Calculated properties

Compound  Space group  Theory  Result
CaAs(30-34) slab  P-62m, hexagonal  r2SCAN+rVV10  workfunction 3.8 eV
AlPtY(100) slab  Pnma, orthorhombic  r²SCAN  surface energy 1.5 J/m^2